Relaxed structures from a DFT study of SiHMe3 adsorbed on hydroxylated bixbyite In2O3(111), with 3.4 bridging OH per nm²

They can include metastable forms and reference structures, such as a clean host or a free molecule. Learned potentials proposed many of the starting structures, and made any amorphous part.

A slab (C3H22In48O78Si), relaxed in r2SCAN+rVV10 with the first 49 atoms held:
152
Lattice="14.3236 0 0 -7.1618 12.4046 0 0 0 32" pbc="T T F"
H 4.276 0.312 5.001
H 11.913 3.546 5
H 5.291 8.563 5
H 0.086 6.326 5.257
H -1.729 9.163 5.256
H 1.632 9.319 5.257
O 4.125 0.157 5.938
O 12.12 3.493 5.937
O 5.232 8.755 5.94
O -0.043 6.332 6.211
O 1.694 9.202 6.211
O -1.659 9.272 6.21
O 3.449 5.996 6.622
O -3.696 6.417 6.621
O 0.241 12.394 6.621
O 8.838 3.029 6.812
O 5.363 3.233 6.812
O 7.277 6.14 6.812
O 10.528 0.131 6.859
O 2.008 3.218 6.858
O 8.942 9.053 6.859
In -1.904 5.331 7.169
In 3.492 8.091 7.17
In -1.595 11.385 7.169
In 3.666 1.933 7.328
In 7.031 1.986 7.265
In 10.812 2.209 7.328
In 9.084 5.096 7.264
In 5.364 5.319 7.264
In 7 8.26 7.328
In -0.003 8.269 7.389
In 1.7 5.216 7.525
In -3.497 8.32 7.525
In 1.79 11.269 7.525
In 0.347 2.245 7.673
In -5.394 10.978 7.673
In 5.04 11.583 7.672
O 1.87 0.644 7.817
O 12.826 1.298 7.816
O 6.782 10.46 7.818
O -0.257 4.351 8.133
O 3.517 10.007 8.134
O -3.268 10.448 8.133
O 5.279 0.783 8.196
O 11.002 4.181 8.196
O 5.197 7.437 8.195
O -1.653 7.294 8.305
O 1.667 7.327 8.305
O -0.021 10.185 8.306
O 7.314 2.249 9.325
O 5.449 4.942 9.324
O 8.715 5.211 9.324
O 10.554 1.844 9.525
O 3.479 2.34 9.525
O 7.445 8.219 9.525
O 1.939 4.879 9.69
O -3.909 8.283 9.69
O 1.963 11.646 9.69
O 0.291 2.023 9.851
O -5.558 11.138 9.851
O 5.26 11.647 9.851
In 2.055 0.872 10.171
In 5.413 1.282 10.204
In 12.537 1.345 10.171
In 10.502 4.048 10.204
In 5.563 7.072 10.203
In 6.886 10.186 10.171
In -0.002 4.141 10.319
In -3.578 10.332 10.318
In 3.572 10.334 10.319
In 7.159 4.134 10.362
In 8.759 1.201 10.456
In 3.819 4.215 10.455
In 1.786 6.92 10.453
In 8.899 6.986 10.456
In -2.065 7.394 10.454
In 0.271 10.493 10.454
O -0.301 6.252 10.775
O 1.894 9.02 10.775
O -1.6 9.537 10.775
O -1.933 3.386 10.953
O 5.192 9.038 10.952
O -3.266 12.383 10.952
O 6.877 0.058 11.126
O 10.83 5.927 11.125
O 3.771 6.417 11.124
O 5.601 3.039 11.374
O 8.886 3.332 11.373
O 6.99 6.031 11.373
O 12.647 0.942 12.317
O 1.651 0.978 12.317
O 7.18 10.483 12.317
O 9.139 0.853 12.456
O 0.264 3.958 12.505
O 3.327 4.061 12.456
O 9.011 7.49 12.456
O -3.87 10.194 12.505
O 3.599 10.656 12.505
O 1.504 6.948 12.774
O -1.901 7.626 12.773
O 0.389 10.233 12.779
In -0.36 6.055 12.958
In 2.096 9.066 12.957
In -1.743 9.687 12.957
In -1.693 3.061 13.115
In 5.355 9.41 13.114
In -3.669 12.338 13.114
In 14.321 0 13.215
In 7.336 0.016 13.315
In 3.504 6.041 13.314
In 10.638 6.347 13.315
In 8.966 2.958 13.444
In 5.237 3.158 13.444
In 7.276 6.287 13.444
In 10.835 0.177 13.463
In 1.894 2.932 13.463
In 8.75 9.296 13.463
O -2.013 5.066 13.778
O 3.779 8.129 13.775
O -1.772 11.614 13.776
O 7.058 2.123 13.894
O 8.952 5.052 13.894
O 5.468 5.228 13.893
O 3.68 1.834 14.046
O 10.892 2.272 14.045
O 6.907 8.298 14.046
O 0.032 1.942 14.407
O -5.5 11.404 14.407
O 5.461 11.463 14.407
H -0.019 8.248 14.591
O 2.215 4.769 14.733
O -4.144 8.098 14.733
O 1.921 11.947 14.735
H -0.103 1.954 15.361
H 5.518 11.34 15.361
H -5.421 11.515 15.361
H 2.569 4.643 15.619
H -4.433 7.854 15.618
H 1.854 12.322 15.618
Si -0.005 8.273 16.096
H 2.475 8.159 16.209
H -2.306 9.161 16.245
H 1.909 9.831 16.199
H -1.137 10.483 16.206
H 0.382 5.841 16.27
H -1.348 6.192 16.275
C -0.378 6.531 16.65
C 1.704 8.831 16.595
C -1.327 9.485 16.612
H -0.389 6.46 17.741
H 1.8 8.871 17.683
H -1.381 9.565 17.701

A slab (C3H22In48O78Si), relaxed in r2SCAN+rVV10 with the first 49 atoms held:
152
Lattice="14.3236 0 0 -7.1618 12.4046 0 0 0 32" pbc="T T F"
H 4.276 0.312 5.001
H 11.913 3.546 5
H 5.291 8.563 5
H 0.086 6.326 5.257
H -1.729 9.163 5.256
H 1.632 9.319 5.257
O 4.125 0.157 5.938
O 12.12 3.493 5.937
O 5.232 8.755 5.94
O -0.043 6.332 6.211
O 1.694 9.202 6.211
O -1.659 9.272 6.21
O 3.449 5.996 6.622
O -3.696 6.417 6.621
O 0.241 12.394 6.621
O 8.838 3.029 6.812
O 5.363 3.233 6.812
O 7.277 6.14 6.812
O 10.528 0.131 6.859
O 2.008 3.218 6.858
O 8.942 9.053 6.859
In -1.904 5.331 7.169
In 3.492 8.091 7.17
In -1.595 11.385 7.169
In 3.666 1.933 7.328
In 7.031 1.986 7.265
In 10.812 2.209 7.328
In 9.084 5.096 7.264
In 5.364 5.319 7.264
In 7 8.26 7.328
In -0.003 8.269 7.389
In 1.7 5.216 7.525
In -3.497 8.32 7.525
In 1.79 11.269 7.525
In 0.347 2.245 7.673
In -5.394 10.978 7.673
In 5.04 11.583 7.672
O 1.87 0.644 7.817
O 12.826 1.298 7.816
O 6.782 10.46 7.818
O -0.257 4.351 8.133
O 3.517 10.007 8.134
O -3.268 10.448 8.133
O 5.279 0.783 8.196
O 11.002 4.181 8.196
O 5.197 7.437 8.195
O -1.653 7.294 8.305
O 1.667 7.327 8.305
O -0.021 10.185 8.306
O 7.314 2.249 9.325
O 5.449 4.943 9.324
O 8.714 5.21 9.324
O 10.553 1.844 9.525
O 3.479 2.339 9.525
O 7.445 8.219 9.524
O 1.938 4.879 9.69
O -3.909 8.283 9.69
O 1.962 11.645 9.69
O 0.291 2.022 9.851
O -5.558 11.138 9.851
O 5.26 11.646 9.851
In 2.055 0.871 10.171
In 5.413 1.282 10.204
In 12.537 1.345 10.171
In 10.502 4.047 10.204
In 5.562 7.072 10.204
In 6.886 10.185 10.171
In -0.002 4.141 10.319
In -3.577 10.332 10.319
In 3.572 10.334 10.319
In 7.159 4.134 10.362
In 8.759 1.201 10.456
In 3.819 4.215 10.455
In 1.786 6.92 10.454
In 8.899 6.986 10.455
In -2.066 7.394 10.454
In 0.271 10.493 10.454
O -0.301 6.252 10.775
O 1.894 9.019 10.775
O -1.6 9.537 10.776
O -1.933 3.386 10.953
O 5.191 9.038 10.952
O -3.265 12.382 10.953
O 6.877 0.058 11.126
O 10.829 5.927 11.124
O 3.769 6.417 11.126
O 5.601 3.039 11.373
O 8.886 3.332 11.373
O 6.989 6.03 11.373
O 12.647 0.942 12.317
O 1.651 0.978 12.317
O 7.18 10.483 12.317
O 9.139 0.852 12.456
O 0.264 3.957 12.505
O 3.327 4.06 12.455
O 9.01 7.489 12.455
O -3.87 10.193 12.505
O 3.599 10.656 12.505
O 1.502 6.949 12.779
O -1.903 7.625 12.771
O 0.39 10.234 12.777
In -0.362 6.054 12.958
In 2.096 9.067 12.957
In -1.741 9.686 12.958
In -1.693 3.06 13.115
In 5.355 9.41 13.115
In -3.668 12.337 13.115
In 14.321 -0.001 13.215
In 7.336 0.015 13.316
In 3.503 6.04 13.315
In 10.637 6.346 13.314
In 8.966 2.957 13.444
In 5.237 3.158 13.444
In 7.275 6.287 13.444
In 10.834 0.177 13.463
In 1.894 2.93 13.463
In 8.75 9.295 13.463
O -2.015 5.065 13.777
O 3.779 8.128 13.776
O -1.771 11.612 13.778
O 7.058 2.123 13.894
O 8.951 5.052 13.893
O 5.468 5.227 13.893
O 3.68 1.833 14.045
O 10.892 2.272 14.045
O 6.907 8.298 14.046
O 0.032 1.941 14.407
O -5.499 11.403 14.407
O 5.461 11.463 14.407
H -0.049 8.274 14.59
O 2.22 4.766 14.734
O -4.146 8.095 14.734
O 1.921 11.948 14.736
H -0.103 1.953 15.361
H 5.518 11.339 15.361
H -5.421 11.513 15.361
H 2.579 4.636 15.618
H -4.44 7.847 15.616
H 1.854 12.327 15.618
Si -0.021 8.273 16.094
H 0.407 5.845 16.222
H 2.461 8.186 16.185
H 1.876 9.852 16.192
H -1.328 6.167 16.25
H -2.331 9.126 16.273
H -1.18 10.464 16.259
C -0.361 6.515 16.62
C 1.686 8.847 16.582
C -1.355 9.456 16.644
H -0.358 6.425 17.71
H 1.793 8.88 17.67
H -1.406 9.511 17.735

A slab (C3H22In48O78Si), relaxed in r2SCAN+rVV10 with the first 49 atoms held:
152
Lattice="14.3236 0 0 -7.1618 12.4046 0 0 0 32" pbc="T T F"
H 4.276 0.312 5.001
H 11.913 3.546 5
H 5.291 8.563 5
H 0.086 6.326 5.257
H -1.729 9.163 5.256
H 1.632 9.319 5.257
O 4.125 0.157 5.938
O 12.12 3.493 5.937
O 5.232 8.755 5.94
O -0.043 6.332 6.211
O 1.694 9.202 6.211
O -1.659 9.272 6.21
O 3.449 5.996 6.622
O -3.696 6.417 6.621
O 0.241 12.394 6.621
O 8.838 3.029 6.812
O 5.363 3.233 6.812
O 7.277 6.14 6.812
O 10.528 0.131 6.859
O 2.008 3.218 6.858
O 8.942 9.053 6.859
In -1.904 5.331 7.169
In 3.492 8.091 7.17
In -1.595 11.385 7.169
In 3.666 1.933 7.328
In 7.031 1.986 7.265
In 10.812 2.209 7.328
In 9.084 5.096 7.264
In 5.364 5.319 7.264
In 7 8.26 7.328
In -0.003 8.269 7.389
In 1.7 5.216 7.525
In -3.497 8.32 7.525
In 1.79 11.269 7.525
In 0.347 2.245 7.673
In -5.394 10.978 7.673
In 5.04 11.583 7.672
O 1.87 0.644 7.817
O 12.826 1.298 7.816
O 6.782 10.46 7.818
O -0.257 4.351 8.133
O 3.517 10.007 8.134
O -3.268 10.448 8.133
O 5.279 0.783 8.196
O 11.002 4.181 8.196
O 5.197 7.437 8.195
O -1.653 7.294 8.305
O 1.667 7.327 8.305
O -0.021 10.185 8.306
O 7.312 2.251 9.326
O 5.444 4.945 9.327
O 8.713 5.21 9.324
O 10.551 1.844 9.524
O 3.478 2.341 9.525
O 7.445 8.217 9.523
O 1.94 4.88 9.689
O -3.906 8.283 9.691
O 1.961 11.645 9.69
O 0.29 2.019 9.849
O 5.262 11.647 9.849
O -5.556 11.136 9.851
In 2.056 0.87 10.168
In 5.412 1.283 10.204
In 12.535 1.345 10.169
In 10.5 4.048 10.204
In 5.559 7.072 10.204
In 6.888 10.185 10.168
In -0.001 4.136 10.311
In -3.574 10.331 10.324
In 3.573 10.337 10.315
In 7.156 4.135 10.364
In 8.758 1.201 10.455
In 3.816 4.216 10.46
In 1.783 6.925 10.451
In 8.9 6.986 10.452
In -2.062 7.397 10.459
In 0.267 10.492 10.459
O -0.295 6.248 10.765
O 1.892 9.024 10.773
O -1.6 9.537 10.789
O 5.192 9.04 10.948
O -3.268 12.383 10.948
O -1.935 3.385 10.95
O 6.88 0.058 11.121
O 10.833 5.926 11.126
O 3.76 6.424 11.129
O 5.597 3.04 11.377
O 8.884 3.333 11.374
O 6.987 6.032 11.373
O 12.646 0.941 12.315
O 1.651 0.982 12.314
O 7.183 10.483 12.314
O 9.013 7.491 12.449
O 9.136 0.854 12.457
O 0.263 3.948 12.491
O 3.324 4.073 12.462
O -3.865 10.195 12.515
O 3.605 10.663 12.5
O 1.482 6.976 12.802
O -1.888 7.611 12.772
O 0.387 10.226 12.801
In -0.361 6.033 12.938
In 2.109 9.081 12.951
In -1.744 9.69 12.987
In -1.695 3.054 13.112
In 5.363 9.411 13.11
In -3.669 12.35 13.111
In -0.001 0 13.211
In 7.332 0.024 13.314
In 3.5 6.051 13.32
In 10.643 6.349 13.316
In 8.966 2.962 13.445
In 7.277 6.29 13.442
In 10.833 0.178 13.463
In 1.891 2.937 13.465
In 5.235 3.165 13.45
In 8.753 9.295 13.463
O -2.008 5.056 13.786
O 3.789 8.133 13.764
O -1.772 11.654 13.755
O 7.059 2.134 13.898
O 8.955 5.056 13.895
O 5.467 5.234 13.895
O 10.89 2.271 14.047
O 6.911 8.3 14.047
O 3.671 1.847 14.051
O 0.027 1.944 14.404
O -5.503 11.409 14.406
O 5.463 11.464 14.405
O 2.172 4.793 14.71
O -4.178 8.079 14.747
O 1.925 11.944 14.738
H -1.522 9.123 15.043
H 1.245 7.866 15.286
H -0.112 1.953 15.357
H 5.524 11.339 15.357
H -5.429 11.525 15.359
H 2.43 4.719 15.633
H 9.795 7.799 15.598
H 1.345 9.636 15.58
H 1.869 12.321 15.622
H -1.441 6.346 16.003
C 0.997 8.677 15.98
Si -0.836 8.74 16.324
C -1.5 7.071 16.82
H 1.566 8.483 16.895
H -2.549 7.139 17.115
H -0.932 11.058 17.158
C -1.255 10.087 17.541
H -0.938 6.67 17.668
H -2.332 10.139 17.711
H -0.768 9.919 18.504

A slab (C3H22In48O78Si), relaxed in r2SCAN+rVV10 with the first 49 atoms held:
152
Lattice="14.3236 0 0 -7.1618 12.4046 0 0 0 32" pbc="T T F"
H 4.276 0.312 5.001
H 11.913 3.546 5
H 5.291 8.563 5
H 0.086 6.326 5.257
H -1.729 9.163 5.256
H 1.632 9.319 5.257
O 4.125 0.157 5.938
O 12.12 3.493 5.937
O 5.232 8.755 5.94
O -0.043 6.332 6.211
O 1.694 9.202 6.211
O -1.659 9.272 6.21
O 3.449 5.996 6.622
O -3.696 6.417 6.621
O 0.241 12.394 6.621
O 8.838 3.029 6.812
O 5.363 3.233 6.812
O 7.277 6.14 6.812
O 10.528 0.131 6.859
O 2.008 3.218 6.858
O 8.942 9.053 6.859
In -1.904 5.331 7.169
In 3.492 8.091 7.17
In -1.595 11.385 7.169
In 3.666 1.933 7.328
In 7.031 1.986 7.265
In 10.812 2.209 7.328
In 9.084 5.096 7.264
In 5.364 5.319 7.264
In 7 8.26 7.328
In -0.003 8.269 7.389
In 1.7 5.216 7.525
In -3.497 8.32 7.525
In 1.79 11.269 7.525
In 0.347 2.245 7.673
In -5.394 10.978 7.673
In 5.04 11.583 7.672
O 1.87 0.644 7.817
O 12.826 1.298 7.816
O 6.782 10.46 7.818
O -0.257 4.351 8.133
O 3.517 10.007 8.134
O -3.268 10.448 8.133
O 5.279 0.783 8.196
O 11.002 4.181 8.196
O 5.197 7.437 8.195
O -1.653 7.294 8.305
O 1.667 7.327 8.305
O -0.021 10.185 8.306
O 7.314 2.249 9.325
O 5.449 4.942 9.324
O 8.715 5.211 9.324
O 10.553 1.844 9.525
O 3.479 2.34 9.525
O 7.445 8.219 9.525
O 1.939 4.879 9.69
O -3.909 8.283 9.69
O 1.962 11.645 9.69
O 0.291 2.022 9.851
O -5.559 11.138 9.851
O 5.26 11.646 9.851
In 2.055 0.871 10.171
In 5.413 1.282 10.204
In 12.537 1.345 10.171
In 10.502 4.048 10.204
In 5.563 7.072 10.204
In 6.886 10.185 10.171
In -0.002 4.141 10.319
In -3.578 10.332 10.319
In 3.572 10.334 10.319
In 7.159 4.134 10.362
In 8.759 1.201 10.456
In 3.819 4.215 10.455
In 1.786 6.92 10.454
In 8.899 6.986 10.455
In -2.065 7.394 10.454
In 0.271 10.493 10.454
O -0.301 6.252 10.775
O 1.894 9.019 10.776
O -1.6 9.536 10.776
O -1.933 3.386 10.953
O 5.191 9.038 10.953
O -3.266 12.382 10.953
O 6.877 0.058 11.125
O 10.83 5.928 11.125
O 3.77 6.416 11.125
O 5.602 3.039 11.373
O 8.886 3.332 11.373
O 6.99 6.03 11.373
O 12.647 0.942 12.317
O 1.651 0.978 12.317
O 7.18 10.483 12.317
O 9.139 0.853 12.456
O 0.264 3.957 12.505
O 3.327 4.06 12.455
O 9.011 7.489 12.455
O -3.87 10.194 12.505
O 3.598 10.656 12.505
O 1.503 6.947 12.776
O -1.9 7.626 12.777
O 0.39 10.235 12.775
In -0.361 6.053 12.957
In 2.095 9.066 12.958
In -1.742 9.687 12.958
In -1.693 3.059 13.115
In 5.353 9.409 13.115
In -3.668 12.337 13.115
In 14.321 -0.001 13.215
In 7.336 0.015 13.315
In 3.504 6.04 13.315
In 10.638 6.346 13.315
In 8.966 2.957 13.444
In 5.237 3.158 13.444
In 7.275 6.287 13.444
In 10.834 0.176 13.463
In 1.895 2.93 13.463
In 8.749 9.295 13.463
O -2.015 5.065 13.776
O 3.777 8.129 13.777
O -1.771 11.613 13.777
O 7.058 2.123 13.894
O 8.952 5.052 13.894
O 5.468 5.227 13.893
O 3.68 1.833 14.045
O 10.891 2.271 14.046
O 6.906 8.297 14.045
O 0.031 1.941 14.407
O -5.5 11.403 14.407
O 5.461 11.462 14.407
H 0.006 8.278 14.589
O 2.22 4.765 14.734
O -4.147 8.096 14.734
O 1.92 11.944 14.734
H -0.103 1.953 15.361
H 5.517 11.339 15.361
H -5.421 11.514 15.361
H 2.58 4.636 15.618
H -4.439 7.85 15.617
H 1.852 12.319 15.618
Si 0.002 8.272 16.094
H 0.411 5.84 16.223
H -1.322 6.173 16.219
H 2.48 8.173 16.239
H -2.31 9.13 16.231
H 1.903 9.841 16.245
H -1.157 10.466 16.237
C -0.36 6.515 16.608
C 1.7 8.835 16.625
C -1.34 9.458 16.618
H -0.379 6.422 17.697
H 1.782 8.86 17.715
H -1.411 9.512 17.708

A slab (C3H22In48O78Si), relaxed in r2SCAN+rVV10 with the first 49 atoms held:
152
Lattice="14.3236 0 0 -7.1618 12.4046 0 0 0 32" pbc="T T F"
H 4.276 0.312 5.001
H 11.913 3.546 5
H 5.291 8.563 5
H 0.086 6.326 5.257
H -1.729 9.163 5.256
H 1.632 9.319 5.257
O 4.125 0.157 5.938
O 12.12 3.493 5.937
O 5.232 8.755 5.94
O -0.043 6.332 6.211
O 1.694 9.202 6.211
O -1.659 9.272 6.21
O 3.449 5.996 6.622
O -3.696 6.417 6.621
O 0.241 12.394 6.621
O 8.838 3.029 6.812
O 5.363 3.233 6.812
O 7.277 6.14 6.812
O 10.528 0.131 6.859
O 2.008 3.218 6.858
O 8.942 9.053 6.859
In -1.904 5.331 7.169
In 3.492 8.091 7.17
In -1.595 11.385 7.169
In 3.666 1.933 7.328
In 7.031 1.986 7.265
In 10.812 2.209 7.328
In 9.084 5.096 7.264
In 5.364 5.319 7.264
In 7 8.26 7.328
In -0.003 8.269 7.389
In 1.7 5.216 7.525
In -3.497 8.32 7.525
In 1.79 11.269 7.525
In 0.347 2.245 7.673
In -5.394 10.978 7.673
In 5.04 11.583 7.672
O 1.87 0.644 7.817
O 12.826 1.298 7.816
O 6.782 10.46 7.818
O -0.257 4.351 8.133
O 3.517 10.007 8.134
O -3.268 10.448 8.133
O 5.279 0.783 8.196
O 11.002 4.181 8.196
O 5.197 7.437 8.195
O -1.653 7.294 8.305
O 1.667 7.327 8.305
O -0.021 10.185 8.306
O 7.334 2.216 9.357
O 5.487 4.955 9.351
O 8.733 5.208 9.358
O 3.496 2.365 9.525
O 10.546 1.825 9.555
O 7.452 8.219 9.572
O 1.949 4.899 9.692
O -3.882 8.284 9.726
O 1.93 11.632 9.724
O 0.305 2.031 9.843
O -5.563 11.149 9.848
O 5.221 11.637 9.865
In 2.064 0.877 10.141
In 12.564 1.349 10.112
In 5.408 1.325 10.181
In 10.503 4.013 10.194
In 5.59 7.08 10.211
In 6.873 10.201 10.164
In 0.011 4.145 10.301
In 3.531 10.314 10.338
In -3.561 10.352 10.293
In 7.191 4.132 10.386
In 3.826 4.243 10.44
In 0.177 10.5 10.371
In 8.777 1.18 10.53
In 1.785 6.94 10.46
In 8.921 7.002 10.522
In -2.035 7.394 10.46
O -0.278 6.257 10.796
O 3.922 0.004 10.927
O -1.918 3.38 10.948
O 5.158 9.049 10.978
O 1.726 9.085 10.969
O -1.592 9.53 10.977
O 10.846 5.898 11.099
O 3.775 6.454 11.127
O 6.855 0.025 11.164
O 5.652 3.03 11.41
O 8.912 3.263 11.43
O 7.05 6.055 11.424
O 12.708 0.926 12.253
O 1.664 1.005 12.298
O 7.161 10.479 12.327
O -4.017 10.275 12.399
O 0.314 3.936 12.484
O 3.364 4.068 12.451
O 9.038 0.736 12.636
O 9.145 7.468 12.609
O 3.526 10.623 12.59
O 1.559 6.882 12.821
O -1.893 7.505 12.826
In -0.311 5.993 12.969
In -1.625 3.018 13.09
In 2.171 8.937 13.073
In 5.395 9.389 13.138
In -3.694 12.364 13.065
In 0.041 -0.001 13.209
In 10.708 6.15 13.235
In -2.165 9.514 13.188
In 10.963 0.202 13.288
In 7.026 0.311 13.27
In 3.558 6.025 13.331
In 1.926 2.924 13.463
In 9.001 2.954 13.513
In 5.209 3.24 13.457
In 7.324 6.291 13.504
In 8.738 9.343 13.486
O -1.793 11.502 13.725
O -1.959 4.97 13.803
O 3.895 8.074 13.84
O 9.002 5.028 13.949
O 5.505 5.267 13.937
O 3.727 1.819 14.037
O 10.93 2.207 14.004
O 7.03 2.266 13.995
O 6.972 8.309 14.092
O 0.035 1.934 14.399
O 0.632 9.439 14.435
O -5.492 11.465 14.421
O 5.458 11.489 14.394
O -3.728 8.806 14.668
O 2.283 4.71 14.754
H 0.846 10.906 14.879
O 0.98 11.899 15.071
H -0.134 1.95 15.348
H 0.625 6.324 15.449
H -1.079 6.896 15.435
H 5.484 11.424 15.356
H -5.437 11.614 15.372
H -3.64 8.99 15.608
H 2.594 4.576 15.655
C -0.102 7 15.917
H 0.451 12.093 15.855
Si 0.503 8.761 15.953
H 2.919 8.272 16.225
H -1.486 10.25 16.226
C 2.168 8.832 16.792
H -0.229 6.64 16.944
C -0.746 9.804 16.898
H 2.52 9.864 16.871
H -0.269 10.62 17.449
H -1.279 9.198 17.636
H 2.121 8.418 17.803
